With HSE12s, we obtain for ScTi3Bi2P2 [P3m1] a theoretical bandgap of 0.0 eV.
With r²SCAN, we obtain for orthorhombic Mn5In [Cmmm, #65] (remark: doubtful: it relaxed to a cell whose proportions differ from the given one's by over 8%) a net magnetic moment μ of 3.1 μB per atom.
With PET-OMat-S+D3(BJ) (machine-learned potential), we obtain for monoclinic In2SSeTe [Pm, #6] an E_f of -0.5 eV atom⁻¹.
Calculations on hexagonal InPbSb [P6_3mc, #186] ((0001) biaxial strain, ε = -3%) with TM yield a N(E) within ~0.2 eV of EF of 0.436 states/eV per atom, a strain energy of 10.53 meV per atom and a mean in-plane stress σ∥ (positive = tensile) of -1.787 GPa.